Calculated properties

asymmetric Σ27 35.4° (1 4̄ 1)/(1̄1 4̄ 5) GB in CsCl-type NiAl with Al on Ni sites, lowest arrangement found, 7.66 antisite atoms per nm²
functional: RPBE
remark: not checked against measurements; may depend on the cell's size
mean segregation energy per antisite atom (segregated state minus substitutional state in bulk NiAl): -1.08 eV